Simulation summary

compound; symmetry; system; functional; remark; anisotropic component (A∥ − A_iso)/2 of the ⁹¹Zr hyperfine tensor [MHz]
monoclinic ZrO2; P21/c, #14; C dopant on an O site complexed with a Ga dopant on a Zr site, charge +2, spin 1/2, on the O site with 3 Zr at a mean 2.09 Å, about C1 symmetry, nucleus: Zr with 6 O at 2.02 to 2.28 Å and 1 C at 2.68 Å, 2.68 Å from the atom with the most spin; PBEsol on HSE06 geometries; the isotropic part lacks core polarization; -8.52